Calculated properties

## Ni5Zn2As (100) surface (I4/mmm), 5.4 Å film
HSE06 results
theoretical band gap: 0.00 eV

## Nb3W4Mo4 (C2/m)
HSE06 results
theoretical band gap: 0.00 eV